{"compound": "α-bismuth iron oxide", "system": "Ag incorporated on the Fe sublattice (AgFe), 1 out of 8", "method": "GGA-PBEsol", "calculated energy gap between occupied and unoccupied states [eV]": 0.026}
{"compound": "MgCu2SiTeS3", "space_group": "No. 31", "method": "HSE06 hybrid DFT", "formation energy [eV/atom]": -0.69}
{"compound": "VWAl", "space_group": "P3m1", "system": "(11-20) surface, 10.8 Å film", "method": "vdW-DF-C09", "calculated band gap [eV]": 0.00}
{"compound": "Pb6STe5", "space_group": "No. 164", "method": "PET-OMat-S (machine-learned potential)", "bulk elastic modulus [GPa]": 39}
{"compound": "SrCaAg2", "system": "(110) film, about 11 Å thick, with Ba for the outermost Ca", "method": "GGA-PBEsol", "work function [eV]": 2.31}
{"compound": "Ti-Co-Al compound TiCoAl", "space_group": "No. 107", "system": "(1 0 0) facet, slab thickness = 5.6 Å", "method": "HISS", "work function [eV]": 3.47}
{"compound": "barium strontium tin sulfide (Ba3SrSnS5)", "space_group": "No. 8", "method": "GGA-PBEsol", "remark": "doubtful", "conduction-band effective mass [m_e]": 0.45}
{"compound": "Hf-Cu-Sn compound HfCuSn", "space_group": "No. 139", "system": "Pb incorporated on the Sn sublattice (PbSn), 1 out of 10", "method": "r²SCAN+rVV10", "substitution energy [eV]": 0.87}
{"compound": "Nb-Sn compound Nb2Sn3", "space_group": "No. 64", "system": "(0 1 0) facet, slab thickness = 10.1 Å", "method": "r2SCAN meta-GGA", "D(E) averaged from about 0.2 eV below to about 0.2 eV above E_F [states/eV per atom]": 0.540}
{"compound": "calcium nickel silicide (CaNi3Si2)", "space_group": "No. 191", "method": "BEEF-vdW", "D(E) averaged from about 0.4 eV below to about 0.4 eV above E_F [states/eV per atom]": 0.561}
{"compound": "AgSeO3", "space_group": "No. 11", "system": "isolated sheet, thickness 1 layer", "method": "DFT-LDA", "work function [eV]": 6.19}
{"compound": "Mg2Pd3Zn4", "space_group": "C2/m", "system": "(100) surface, 8.3 Å film", "method": "vdW-DF-cx", "D(E) averaged from about 0.2 eV below to about 0.2 eV above E_F [states/eV per atom]": 0.326}
{"compound": "Ta-Mn-Fe-Sn compound TaMnFeSn", "space_group": "No. 216", "method": "MS1", "conduction-band effective mass [m_e]": 0.35}
{"compound": "magnesium rhodium silicide (Mg2RhSi)", "space_group": "No. 194", "system": "(10-10) facet, slab thickness = 10.8 Å", "method": "SCAN+rVV10", "work function [eV]": 3.77}
{"compound": "chromium vanadium tungsten nitride (CrV2WN4)", "space_group": "No. 187", "method": "HSE06 hybrid DFT", "D(E) averaged from about 0.4 eV below to about 0.4 eV above E_F [states/eV per atom]": 0.398}
{"compound": "strontium gold nitride (Sr4Au2N)", "space_group": "No. 139", "method": "r²SCAN+SOC", "calculated band gap [eV]": 0.00}
{"compound": "CsCaSbCl6(11-20) slab", "space_group": "No. 149", "system": "slab thickness = 14.0 Å", "method": "r2SCAN meta-GGA", "EA [eV]": 3.28}
{"compound": "Ga5PAs3Sb(11-20) slab", "space_group": "No. 160", "system": "slab thickness = 4.0 Å", "method": "r2SCAN meta-GGA", "average nearest-neighbor distance [Å]": 2.386, "height difference between the highest and lowest nuclei in the film [Å]": 3.006, "minimum nearest-neighbour distance [Å]": 2.286}
{"compound": "Pt-Pd-Cu compound PtPd5Cu6", "space_group": "No. 65", "method": "HSE06 hybrid DFT", "calculated band gap [eV]": 0.00}
{"compound": "manganese aluminum silicide (MnAlSi)", "space_group": "No. 129", "method": "HSE06 hybrid DFT", "total magnetic moment per atom [μB/atom]": 0.83}
{"compound": "PtSSe", "space_group": "No. 12", "system": "Te incorporated on the Se sublattice (TeSe) (site 1 of 2), 1 out of 8", "method": "HSE06+D3(BJ)", "remark": "doubtful: it relaxed to a cell whose proportions differ from the given one's by over 8%", "calculated energy gap between occupied and unoccupied states [eV]": 0.000}
{"compound": "Mg-Rh compound Mg2Rh", "space_group": "No. 189", "system": "In incorporated on the Mg sublattice (InMg) (12-fold site), 1 out of 18", "method": "r²SCAN+SOC", "D(E) averaged from about 0.4 eV below to about 0.4 eV above E_F [states/eV per atom]": 0.336}
{"compound": "yttrium silver aluminum germanide (Y3Ag3Al7Ge)", "space_group": "No. 1", "system": "two solute atoms far from each other", "method": "r²SCAN+SOC", "D(E) averaged from about 0.4 eV below to about 0.4 eV above E_F [states/eV per atom]": 0.368}
{"compound": "In6CPN", "space_group": "No. 2", "method": "OFR2", "D(E) averaged from about 0.4 eV below to about 0.4 eV above E_F [states/eV per atom]": 0.240}
{"compound": "Sc2MnTeO8", "space_group": "Cmmm", "system": "neutral Sc vacancy, 24-atom cell", "method": "HSE06 hybrid DFT", "remark": "doubtful", "calculated largest E_g near the Fermi energy [eV]": 0.564}
{"compound": "Mg-Ga compound Mg2Ga", "space_group": "No. 189", "system": "(10-10) facet, slab thickness = 18.7 Å", "method": "PBEsol+D3(BJ)", "remark": "doubtful: it includes the strain energy of another functional's geometry", "γ_surf [J m-2]": 1.08}
{"compound": "Sc4Rh7Ge6", "space_group": "Im-3m", "system": "Nb substituting for Sc, 1 in 8", "method": "PET-OMat-S (machine-learned potential)", "substitution energy [eV]": 1.79}
{"compound": "InAl5P4Sb2", "space_group": "No. 156", "system": "Se incorporated on the Sb sublattice (SeSb) (next to 1 Al and 3 In), 1 out of 6", "method": "r2SCAN meta-GGA", "substitution energy [eV]": -0.95}
{"compound": "β-Ti3Au", "system": "Si incorporated on the Au sublattice (SiAu), 1 out of 8", "method": "HSE06 hybrid DFT", "substitution energy [eV]": -0.57}
{"compound": "Hf2Zr3C2N3", "space_group": "No. 160", "system": "P incorporated on the C sublattice (PC) (next to 3 Hf and 3 Zr), 1 out of 8", "method": "mBEEF", "remark": "doubtful: it includes the strain energy of another functional's geometry", "substitution energy [eV]": 1.35}
{"compound": "Ca-Ta-Ir compound CaTaIr", "space_group": "No. 129", "method": "PET-MAD-S 1.6 (machine-learned potential)", "lowest optical phonon frequency at Γ (imaginary shown as negative) [cm-1]": 92.95}
{"compound": "La3NTeSe(1 1 0) slab", "space_group": "No. 11", "system": "slab thickness = 7.6 Å", "method": "GGA-PBEsol", "work function [eV]": 2.67}